We ran HSE on hexagonal-diamond Ge [P6$_{3}$/mmc] and found that its theoretical smallest direct gap is 0.433 eV. We ran HSEsol on a (1 1 0)-oriented zircon-type BiO$_{4}$V surface (d$_{slab}$ = 7.7 Å) and found that its theoretical smallest direct gap is 3.348 eV.